First-principles data

When interstitial chlorine in amorphous indium gallium zinc oxide (In:Ga:Zn = 2:3:1) (site-averaged, E_F at the CBM, relative to ½Cl2) is calculated with HSE06 (remark: a learned potential made the glass; not checked against measurements), the formation energy (charge -1) is -0.69 eV.